Computed values

a C dangling bond (backed by three C, a C on a Si site of the top layer) with As in place of the C near the interface of SiO2 on the polar faces of 4H-SiC (model 4), 1.1 Å into the 4H-SiC from interface 1, the Si face, (0001), of 4H-SiC against SiO2 by DFT-HSE06 (remark: one site in one model; this method missed its lab check) -> transition level above valence band of 4H-SiC (+1/0) 0.16 eV